Simulation summary

| crystal | space group | theory | result |
|---|---|---|---|
| LaPt5Ge2 | I4/mmm | r²SCAN | density 15.15 g/cm³; energy above competing phases 285 meV/atom; cohesive energy 5.52 eV/atom; states at Fermi level 0.32 per eV per atom |
| monoclinic Sc4Te4Se | C2/m | r²SCAN | density 5.36 g/cm³; energy above competing phases 37 meV/atom; cohesive energy 4.59 eV/atom; states at Fermi level 0.46 per eV per atom |
| trigonal Nb2NiTe4 (niobium nickel telluride) | P-3m1 | r2SCAN+rVV10 | density 7.71 g/cm³; energy above competing phases 113 meV/atom; cohesive energy 4.47 eV/atom; states at Fermi level 0.52 per eV per atom |
| SrGe2O5 | Cmce | r²SCAN | density 5.68 g/cm³; energy above competing phases 19 meV/atom; cohesive energy 5.21 eV/atom |
| orthorhombic SbAsTe3 | Cmc21 | rev-vdW-DF2 | density 6.15 g/cm³; energy above competing phases 34 meV/atom |
| orthorhombic Ac-Rh compound Ac7Rh5 | Cmcm | r²SCAN | density 9.60 g/cm³; energy above competing phases 53 meV/atom; cohesive energy 4.94 eV/atom; states at Fermi level 0.60 per eV per atom |
| tetragonal Ba2PdO4 (barium palladium oxide) | I4/mmm | r²SCAN | density 6.78 g/cm³; energy above competing phases 46 meV/atom; cohesive energy 4.77 eV/atom; states at Fermi level 0.53 per eV per atom |
| trigonal BaCd2V2O8 (barium cadmium vanadium oxide) | P-3 | r2SCAN+U | density 4.06 g/cm³; energy above competing phases 56 meV/atom |
| monoclinic Hg3TeS2 | Cc | r²SCAN | density 7.61 g/cm³; energy above competing phases 38 meV/atom; cohesive energy 1.77 eV/atom |
| Zr5GeSb3 | P63/mcm | r²SCAN | density 7.78 g/cm³; energy above competing phases -21 meV/atom; cohesive energy 5.33 eV/atom; states at Fermi level 0.49 per eV per atom |
| Sc4SeS2 | Cmcm | r2SCAN+rVV10 | density 4.03 g/cm³; energy above competing phases 73 meV/atom; cohesive energy 5.39 eV/atom; states at Fermi level 0.48 per eV per atom |
| orthorhombic CoNb4Te4 (cobalt niobium telluride) | Pbam | r2SCAN+rVV10 | density 6.68 g/cm³; energy above competing phases -19 meV/atom; cohesive energy 5.16 eV/atom; states at Fermi level 0.48 per eV per atom |